Formula; Space group; Theory; Result
monoclinic Ag3Hg2Sc(2 0 -1) surface; P21/m; DFT-r2SCAN; specific surface energy 0.93 J m⁻²
tetragonal Mo4NbReSi2; P-4m2; DFT-r2SCAN; bulk modulus B_0 266 GPa